Calculated properties

Task: estimate the r2SCAN+rVV10 result for triclinic NbAsO$_{4}$ (space group P-1).
Answer: electron effective mass 2.30 m0